Computed values

## a free-standing (01-11) film of 6 cation layers cut from hexagonal (P-3m1) La2O3, indexed on a 3.9 × 3.9 × 6.1 Å cell, 2×1 cell, with 1 × (O replaced by 2 F) on each face per 55 Å² cell
r2SCAN+rVV10 results
remark: not checked against measurements
effective coordination number in cation layer 1 (counted from the surface, mean of both faces): 5.5
effective coordination number in cation layer 2 (counted from the surface, mean of both faces): 6.0
effective coordination number in cation layer 3 (counted from the surface, mean of both faces): 5.9

## InP, Si incorporated on the P sublattice, charge state -1, free-carrier scattering neglected, defect concentration 1 × 10²⁰ cm⁻³
PBEsol (partly with r2SCAN force constants) + T-matrix and Boltzmann transport results
remark: the same calculation in r2SCAN missed its lab check on dopants that give free carriers; the defect's scattering is probably a little low; the change in the bonds probably reaches beyond the atoms calculated
lattice thermal conductivity at 300 K (free paths limited by boundaries to 20 nm): 4.19 W/(m K)
lattice thermal conductivity at 300 K (free paths limited by boundaries to 100 nm): 10.3 W/(m K)
lattice thermal conductivity at 300 K (free paths limited by boundaries to 1000 nm): 23.5 W/(m K)

## oxidation of the Si–Ge bond in SiGe (modeled by the cluster Si(GeH3)(OH)2-GeH3) by H2O2 combined with NH3 in aqueous solution, 3 extra explicit H2O, preassociated etchant at 1 mol/L, multistep oxidation
LC-ωPBE-D3(BJ)/SMD//B3LYP-D4 results
remark: this method missed its lab check; the change with temperature is unreliable; ωB97M-V's barriers for Ge and SiGe are far above those from measured etch rates
log10 of the Eyring rate per bond in s⁻¹ (80 °C, 1 mol/L of preassociated etchant): 1.9

## fluorinated α-Al2O3(0001) with 15.3 F/nm², ligand transfer F* + Si(CH3)3(NMe2) → NMe2* + SiF(CH3)3, which hands NMe2 to a top Al atom (originally bonded to 3 O and 3 F), 1.37 nm² slab cell
ωB97M-V//r2SCAN+rVV10 results
remark: not checked against measurements; a surface atom is also pulled from its site; the product has a lower form
reaction energy (from the separated reactants to the separated products): 2.33 eV
desorption energy of the gaseous product: 0.92 eV